DFT results

B3LYP-D4/C-PCM run on the aqueous cleavage of the Si-O bond of Si(OSiH3)2(OH)-OSiH3 (a cluster model of SiO2) by water (helped by NH3), 3 further explicit waters, etchant at 1 mol/L, associative path (remark: this method missed its lab check) finished: free energy difference at 25 °C between the two points that fix the ωB97M-V barrier (upper minus lower) = 61.4 kJ/mol